Calculated properties

When a near-interface oxygen interstitial in HfO2/SiO2/strained Si0.75Ge0.25(001) (lattice-matched in plane to Si) (0.0 Å into the Si0.75Ge0.25 from interface 1, the upper (001) face of Si0.75Ge0.25 against SiO2, bonded to 2 Si at charge 0, bonded to 2 Si at charge -2, Fermi level at the VBM of Si0.75Ge0.25, against O2 molecules) is calculated with HISS (remark: one site in one model; the defect moves or rebonds away from this site; not converged with the cell's size; not checked against measurements), the formation energy for a defect charge of 0 is -4.17 eV.
We ran r2SCAN meta-GGA on a H_{i} center in cubic BN (net spin moment: 1 μB for charge 0, 0 μB for charge -1, metastable defect configuration for charge 0) (remark: such values missed their lab check) and found that its PL band width W(0 K) for electron capture by the 0 state is 0.54 eV and its emission FWHM at 0 K for hole capture in charge state -1 is 0.78 eV.
We ran RPBE on Th diffusion along the coherent interface of Ir(111) with Ru(0001) (1:1 lattice match, 0° rotation, strains of 0.5% and 0.5% in Ru) (remark: the same calculation in r2SCAN missed its lab check; an idealized interface) and found that its relative stability of substitutional Th (energy above the lowest-energy Th state there) is 0.00 eV and its substitutional thorium–iridium vacancy pair energy relative to the most stable thorium state there is 0.48 eV.
We ran HSE06 hybrid DFT on interstitial H in the Al2O3/Ge(001) interface region (0.9 Å into the amorphous Al2O3 from interface 1, the upper (001) face of Ge against Al2O3, bonded to 1 O at charge +1, bonded to 1 O at charge -1, Fermi level at the VBM of Ge, against H2 molecules) (remark: one site in one model; includes a wider rearrangement of the stack; the H stays a proton, with its electrons on the stack's own atoms; not checked against measurements) and found that its formation energy for a defect charge of 0 is -0.18 eV and its formation energy for a defect charge of -1 is -0.26 eV.
When a Zn_{C} center in C in #227 (charge state +1, total spin 3/2, approximate point group Td (-43m)) is calculated with r2SCAN on HSE06 geometries, the combined contribution of all carbon atoms to the net spin magnetisation is 2.67 electrons and the combined contribution of all zinc atoms to the net spin magnetisation is 0.32 electrons.
We ran r2SCAN meta-GGA on Mg_{Si}-F_{C} in 4H-CSi (ground-state structure at each charge state q) (remark: not checked against measurements) and found that its relaxation volume (charge state -1, electron reservoir at the VBM) is 10.5 Å^3, its relaxation volume in charge state -1 with the Fermi level at the conduction band minimum is 10.2 Å^3, its biaxial strain coefficient of the formation energy ((001) plane, tensile strain positive) in charge state -1, Fermi energy at the valence-band maximum is -71 meV/%, its dE_f/dε for uniaxial stress ∥ [100] (ε > 0 in tension, q = -1, E_F = E_VBM, min. over orientations) is -63 meV/% and its maximum strain derivative of the defect formation energy over orientations, uniaxial tension along [100], charge state -1, Fermi level at the VBM is 39 meV/%.
When gaseous ZnMe(GeH3) (name: (germyl)(methyl)zinc) is calculated with binary-encounter-Bethe (BEB) theory on G0W0 levels//ωB97X-D3(BJ) (remark: this method missed its lab check), the peak electron-impact total ionization cross section (TICS) is 11.4 Å².
We ran HSE06 at r2SCAN's lattice on V_{Al}-N_{O} in rhombohedral AlLaO3 in #167 (charge +2, C1 symmetry, local vibrational mode: the highest of 3 found about its light atoms) (remark: its lab check passed, but had no case like this) and found that its ω_harm is 1393 cm^-1.
We ran rev-vdW-DF2 on the band of the O-H stretch of weakly hydrogen-bonded OH bonded to Hf and Si (one mode per cell) at the reacting site after the step O-HfCl3* + MeOH → O-HfCl2(OMe)* + HCl (earlier: HfCl4 binds at O-H and loses Cl as HCl) on (101)-oriented alpha-cristobalite SiO2 with 4.9 Q3 Si-OH surface sites per nm² (in-plane cell area of 1.6 nm²) (remark: the product may have lower forms) and found that its mean internuclear distance r of the bonds taking part in the stretch is 0.984 Å.
We ran DFT (PBEsol) on GeTe in #160 (polar rhombohedral phase, (11-20)[-1101] shear, remaining stresses relaxed) (remark: the same calculation in r2SCAN missed its lab check) and found that its τ_ideal (true shear stress, first peak) is 3.89 GPa.
We ran PBEsol on r2SCAN geometries on Bi diffusing by the vacancy mechanism in AlN2Ti in #141 (ordered-alloy cell, substitutional defect at N as a complex with a N monovacancy) (remark: not checked against measurements) and found that its impurity–vacancy binding energy (positive if attractive) is 1.01 eV.
We ran rev-vdW-DF2 on SiBr2CH3 on Si-terminated h-MoSi2(10-11) (remark: some starts fell apart, so it may be short-lived) and found that its shortest adsorbate-surface Si-Si bond length is 2.37 Å, its C–H bond length in the adsorbate is 1.10 Å, its C–Si bond length in the adsorbate is 1.86 Å and its maximum Si-Br bond length within the adsorbate is 2.26 Å.